Calculated properties

According to B3LYP-D4/C-PCM with 12 explicit outer waters, the aqueous [MoO₂F₂(OH)₂]³⁻ ion (geometry: octahedral, multiplicity: 2) has a d_avg(Mo–F) of 2.101 Å, a ⟨r(Mo–O_oxo)⟩ of 1.787 Å, a d_avg(Mo–OH) of 2.092 Å, a count of donated hydrogen bonds to outer-sphere water of 1 and a number of solute–outer water hydrogen bonds with the solute as acceptor of 11.